Q: What does HSE06 give for InCuS2 (space group Pna21, #33)?
A: The calculated smallest direct gap is 1.337 eV.
Experimentally, InCuS2 (I-42d) has a band gap of 1.54 eV (direct).